{"formula": "PbGeBr4", "sg": "C2/m", "xc": "LDA", "formation energy per atom [eV atom⁻¹]": -1.01}
{"formula": "Ba2CdAuZn4", "sg": "Pm", "xc": "PET-MAD-S 1.6 (machine-learned potential)", "formation energy per atom [eV atom⁻¹]": -0.30}
{"formula": "Ni2SrO3", "sg": "Cmmm", "xc": "RPA@r²SCAN", "formation energy per atom [eV atom⁻¹]": -1.60}
{"formula": "zinc metasilicate", "sg": "Cmcm", "xc": "r2SCAN", "formation energy per atom [eV atom⁻¹]": -2.22, "observed": "ZnSiO3 (phase not stated): formation enthalpy -1262 kJ/mol, or -2.616 eV/atom"}